Relaxed structures from a DFT study of a kink in the A step (close-packed, with a square microfacet) on the (111) surface of Pt (Fm-3m); unreconstructed, from the vicinal (659) surface with kinks 9.7 Å apart and terraces 9.1 Å wide

They can include metastable forms, forms that only their symmetry keeps from distorting, and reference structures, such as a clean host or a free molecule. Many lattices were held, and may come from another functional.

A slab (106 Pt atoms), relaxed in PBEsol:
106
Lattice="9.9852 0 0 0.7681 9.1528 0 0 0 29.3" pbc="T T F"
Pt 4.36 3.056 6.248
Pt 1.764 3.656 6.4
Pt 9.112 4.249 6.545
Pt 6.381 4.838 6.646
Pt 3.686 5.547 6.737
Pt 0.999 6.16 6.892
Pt 8.273 6.729 7.043
Pt 5.598 7.393 7.166
Pt 2.914 8.037 7.303
Pt 10.216 8.64 7.447
Pt 6.778 0.079 7.591
Pt 4.07 0.768 7.658
Pt 1.368 1.405 7.842
Pt 8.694 2.003 7.963
Pt 6.073 2.6 8.21
Pt 3.296 3.276 8.615
Pt 0.579 3.928 8.774
Pt 7.875 4.565 8.902
Pt 5.194 5.228 9.053
Pt 2.517 5.898 9.197
Pt 9.804 6.54 9.351
Pt 7.106 7.179 9.502
Pt 4.427 7.847 9.62
Pt 1.738 8.482 9.767
Pt 9.033 9.117 9.915
Pt 5.569 0.597 10.074
Pt 2.878 1.201 10.29
Pt 0.188 1.845 10.452
Pt 7.501 2.481 10.598
Pt 4.838 3.123 10.809
Pt 2.133 3.77 10.984
Pt 9.412 4.43 11.157
Pt 6.73 5.082 11.308
Pt 4.044 5.73 11.46
Pt 1.353 6.38 11.614
Pt 8.644 7.036 11.772
Pt 5.949 7.687 11.93
Pt 3.259 8.321 12.089
Pt 10.557 8.966 12.245
Pt 7.101 0.461 12.406
Pt 4.415 1.093 12.599
Pt 1.721 1.731 12.789
Pt 9.017 2.379 12.942
Pt 6.338 3.025 13.101
Pt 3.65 3.664 13.273
Pt 0.967 4.308 13.422
Pt 8.263 4.961 13.586
Pt 5.571 5.609 13.741
Pt 2.888 6.255 13.894
Pt 10.185 6.9 14.052
Pt 7.491 7.551 14.219
Pt 4.8 8.188 14.399
Pt 2.111 8.828 14.573
Pt 8.642 0.325 14.727
Pt 5.953 0.965 14.901
Pt 3.262 1.602 15.081
Pt 0.568 2.253 15.248
Pt 7.866 2.898 15.406
Pt 5.182 3.544 15.559
Pt 2.49 4.192 15.714
Pt 9.786 4.845 15.878
Pt 7.104 5.489 16.027
Pt 4.415 6.128 16.199
Pt 1.736 6.774 16.358
Pt 9.032 7.422 16.511
Pt 6.338 8.06 16.701
Pt 3.652 8.692 16.894
Pt 0.197 0.187 17.055
Pt 7.494 0.832 17.211
Pt 4.804 1.466 17.37
Pt 2.109 2.117 17.528
Pt 9.401 2.772 17.686
Pt 6.709 3.422 17.84
Pt 4.023 4.071 17.992
Pt 1.341 4.723 18.143
Pt 8.62 5.383 18.316
Pt 5.915 6.03 18.491
Pt 3.252 6.671 18.702
Pt 10.566 7.308 18.848
Pt 7.876 7.952 19.01
Pt 5.184 8.556 19.226
Pt 1.72 0.036 19.385
Pt 9.016 0.671 19.533
Pt 6.326 1.306 19.68
Pt 3.648 1.973 19.798
Pt 0.95 2.613 19.949
Pt 8.236 3.255 20.103
Pt 5.559 3.925 20.247
Pt 2.878 4.588 20.398
Pt 10.174 5.225 20.526
Pt 7.458 5.877 20.685
Pt 4.681 6.553 21.09
Pt 2.059 7.15 21.337
Pt 9.386 7.748 21.458
Pt 6.683 8.384 21.642
Pt 3.976 9.074 21.709
Pt 0.537 0.513 21.853
Pt 7.839 1.116 21.997
Pt 5.155 1.76 22.134
Pt 2.48 2.424 22.257
Pt 9.754 2.993 22.408
Pt 7.067 3.606 22.563
Pt 4.373 4.315 22.654
Pt 1.641 4.904 22.755
Pt 8.989 5.497 22.9
Pt 6.394 6.097 23.052

A slab (74 Pt atoms), relaxed in PBEsol:
74
Lattice="9.9852 0 0 0.7681 9.1528 0 0 0 24" pbc="T T F"
Pt 0.509 4.236 6.226
Pt 7.893 4.835 6.38
Pt 5.254 5.427 6.522
Pt 2.531 6.016 6.625
Pt 9.817 6.723 6.732
Pt 7.128 7.333 6.892
Pt 4.422 7.904 7.038
Pt 1.746 8.566 7.158
Pt 8.279 0.056 7.3
Pt 5.597 0.657 7.447
Pt 2.93 1.25 7.589
Pt 0.226 1.941 7.635
Pt 7.506 2.576 7.807
Pt 4.85 3.179 7.93
Pt 2.229 3.773 8.18
Pt 9.432 4.455 8.586
Pt 6.718 5.106 8.749
Pt 4.033 5.743 8.879
Pt 1.354 6.408 9.04
Pt 8.659 7.072 9.201
Pt 5.962 7.711 9.362
Pt 3.269 8.353 9.505
Pt 10.573 9.013 9.62
Pt 7.112 0.492 9.765
Pt 4.417 1.132 9.911
Pt 1.717 1.768 10.058
Pt 9.014 2.374 10.248
Pt 6.325 3.017 10.407
Pt 3.653 3.661 10.558
Pt 0.998 4.303 10.764
Pt 8.275 4.944 10.958
Pt 5.58 5.603 11.134
Pt 2.899 6.255 11.285
Pt 10.19 6.894 11.463
Pt 7.502 7.535 11.638
Pt 4.809 8.189 11.794
Pt 2.113 8.84 11.932
Pt 8.64 0.313 12.068
Pt 5.944 0.964 12.206
Pt 3.251 1.618 12.362
Pt 0.563 2.259 12.537
Pt 7.855 2.898 12.715
Pt 5.173 3.55 12.866
Pt 2.478 4.209 13.042
Pt 9.755 4.85 13.236
Pt 7.1 5.491 13.442
Pt 4.429 6.136 13.593
Pt 1.739 6.779 13.752
Pt 9.036 7.384 13.942
Pt 6.336 8.021 14.089
Pt 3.641 8.66 14.235
Pt 0.18 0.14 14.38
Pt 7.484 0.8 14.495
Pt 4.791 1.441 14.638
Pt 2.094 2.081 14.799
Pt 9.399 2.745 14.96
Pt 6.72 3.41 15.121
Pt 4.036 4.047 15.251
Pt 1.321 4.698 15.414
Pt 8.524 5.38 15.82
Pt 5.904 5.974 16.07
Pt 3.247 6.576 16.193
Pt 10.527 7.212 16.365
Pt 7.823 7.903 16.411
Pt 5.156 8.495 16.553
Pt 2.474 9.097 16.7
Pt 9.008 0.587 16.842
Pt 6.332 1.249 16.962
Pt 3.625 1.819 17.108
Pt 0.936 2.43 17.268
Pt 8.222 3.137 17.375
Pt 5.499 3.726 17.478
Pt 2.86 4.318 17.62
Pt 10.244 4.917 17.774
